Simulation summary

monoclinic Ba3OSe2 (space group C2/c) was studied in r2SCAN+SOC, where its valence-band spin splitting Δv equals 0.00 meV, its valence-band spin-splitting coefficient α equals 0.00 eV Å, its spin splitting ΔCB equals 0.00 meV and its coefficient α of the linear-in-k spin splitting in the conduction band equals 0.00 eV Å. Within r2SCAN+SOC, C9H11N3O4 (space group P21) is found to have a valence-band spin splitting Δv of 0.00 meV and a spin splitting ΔCB of 0.00 meV. monoclinic TlP3O9 (space group Cc) was studied in r2SCAN+SOC, where its valence-band spin splitting Δv equals 0.00 meV and its spin splitting ΔCB equals 0.00 meV. Within r2SCAN+SOC, triclinic C9H16N2O3 (space group P-1) is found to have a valence-band spin splitting Δv of 0.00 meV, a valence-band spin-splitting coefficient α of 0.00 eV Å, a spin splitting ΔCB of 0.00 meV and a coefficient α of the linear-in-k spin splitting in the conduction band of 0.00 eV Å. cubic Pb2ScTaO6 (space group Fm-3m) was studied in r2SCAN+SOC, where its valence-band spin splitting Δv equals 0.00 meV, its valence-band spin-splitting coefficient α equals 0.00 eV Å, its spin splitting ΔCB equals 0.00 meV and its coefficient α of the linear-in-k spin splitting in the conduction band equals 0.00 eV Å. Within r2SCAN+SOC, RbTlSO4 (space group Cmcm) is found to have a valence-band spin splitting Δv of 0.00 meV, a valence-band spin-splitting coefficient α of 0.00 eV Å, a spin splitting ΔCB of 0.00 meV and a coefficient α of the linear-in-k spin splitting in the conduction band of 0.00 eV Å. Within r2SCAN+SOC, tetragonal Ga2TeS2 (space group I4_1md) is found to have a valence-band spin splitting Δv of 0.00 meV, a valence-band spin-splitting coefficient α of 0.05 eV Å, a spin splitting ΔCB of 1 meV and a coefficient α of the linear-in-k spin splitting in the conduction band of 0.13 eV Å. Within r2SCAN+SOC, tetragonal Ca4SnS5 (space group I4) is found to have a valence-band spin splitting Δv of 0.00 meV and a spin splitting ΔCB of 0.00 meV. cubic Hf3Pd3Sb4 (space group I-43d) was studied in r2SCAN+SOC, where its valence-band spin splitting Δv equals 6 meV and its spin splitting ΔCB equals 0.00 meV. Within r2SCAN+SOC, C2H8N4O6Zn (space group P-1) is found to have a valence-band spin splitting Δv of 0.00 meV, a valence-band spin-splitting coefficient α of 0.00 eV Å, a spin splitting ΔCB of 0.00 meV and a coefficient α of the linear-in-k spin splitting in the conduction band of 0.00 eV Å. orthorhombic KGaF4 (space group Pnma) was studied in r2SCAN+SOC, where its valence-band spin splitting Δv equals 0.00 meV, its valence-band spin-splitting coefficient α equals 0.00 eV Å, its spin splitting ΔCB equals 0.00 meV and its coefficient α of the linear-in-k spin splitting in the conduction band equals 0.00 eV Å. monoclinic Al2Si2O7 (space group C2/m) was studied in r2SCAN+SOC, where its valence-band spin splitting Δv equals 0.00 meV, its valence-band spin-splitting coefficient α equals 0.00 eV Å, its spin splitting ΔCB equals 0.00 meV and its coefficient α of the linear-in-k spin splitting in the conduction band equals 0.00 eV Å.